First-principles data

AlBN2 in Pm, -1.5% biaxial strain in the (100) plane | PBEsol on HSE06 bands + SOC (remark: doubtful) | electron mobility μ⊥ (perpendicular to the strained plane, T = 300 K): 95.25 cm²/Vs
Ge2Si in P-3m1, ε_biax = +0.75% in the (0001) plane | PBEsol on HSE06 bands + SOC | electron mobility μ⊥ (perpendicular to the strained plane, T = 300 K): 575.3 cm²/Vs
CuPt-ordered GaP0.5As0.5, ε_biax = -0.5% in the (0001) plane | PBEsol on HSE06 bands + SOC (remark: doubtful) | electron mobility μ⊥ (perpendicular to the strained plane, T = 300 K): 561.2 cm²/Vs | hole drift mobility perpendicular to the plane of strain (T = 300 K): 174.1 cm²/Vs [lab value: GaP0.5As0.5 (alloy, F-43m): electron mobility = 250 cm²/(V s) (single crystal, film, 1.5e+17 carriers per cm³, 300 K, epitaxial, n-type, Se, Te or Sn doped)]
SiC (silicon carbide) in P42/mnm, ε_biax = -1.6% in the (001) plane | PBEsol on HSE06 bands + SOC (remark: doubtful) | electron mobility μ⊥ (perpendicular to the strained plane, T = 300 K): 1300 cm²/Vs | isotropically averaged hole mobility (T = 300 K): 361.7 cm²/Vs | μp (∥ strained plane, avg., 300 K): 465.4 cm²/Vs | hole drift mobility perpendicular to the plane of strain (T = 300 K): 154.4 cm²/Vs [lab value: unstrained SiC (4H, P63mc): electron mobility = 950 cm²/(V s) (300 K, drift mobility); unstrained SiC (phase not stated): hole mobility = 115 cm²/(V s)]
3R-MoSSe, ε_biax = -0.75% in the (0001) plane | PBEsol on HSE06 bands + SOC | electron mobility μ⊥ (perpendicular to the strained plane, T = 300 K): 181.8 cm²/Vs | isotropically averaged hole mobility (T = 300 K): 180.1 cm²/Vs | μp (∥ strained plane, avg., 300 K): 217.7 cm²/Vs | hole drift mobility perpendicular to the plane of strain (T = 300 K): 105.1 cm²/Vs
Sc2CS in R3m, -1% biaxial strain in the (0001) plane | PBEsol on HSE06 bands + SOC | electron mobility μ⊥ (perpendicular to the strained plane, T = 300 K): 237.4 cm²/Vs